## Sr2CaSbO6 (P21/c)
DFT (r2SCAN) results
sizes of spin moments (with spin-orbit coupling, O): 0.16 μB
net spin moment (with spin-orbit coupling): 1.00 μB per formula unit

## Ba2FePtO6 (R-3m)
r2SCAN+U results
sizes of spin moments (with spin-orbit coupling, Fe): 3.82 μB
net spin moment (with spin-orbit coupling): 0.66 μB per formula unit

## Pb2ZnPuO8 (C2/m)
DFT (r2SCAN) results
sizes of spin moments (with spin-orbit coupling, Pu): 1.64 μB

## Tl2AgHgCl6 (thallium silver mercury chloride) (C2/m)
r2SCAN+rVV10 results
sizes of spin moments (with spin-orbit coupling, Ag): 0.34 μB